MgCa4Te5 (space group Immm), under biaxial strain of -1% in the (001) plane | r2SCAN meta-GGA (remark: without LO-TO splitting) | highest optical phonon frequency at Γ: 215 cm⁻¹
GaAg3Ba2 (space group Pmm2) | DFT (PBEsol) (remark: without LO-TO splitting) | highest optical phonon frequency at Γ: 165 cm⁻¹
CuNiHf (space group I4mm) | MACE-MPA-0 (machine-learned potential) (remark: without LO-TO splitting) | highest optical phonon frequency at Γ: 205 cm⁻¹
Sc3La2P4As (space group Imm2), under biaxial strain of +2.4% in the (010) plane | CHGNet 0.3.0 (machine-learned potential) (remark: without LO-TO splitting) | highest optical phonon frequency at Γ: 243 cm⁻¹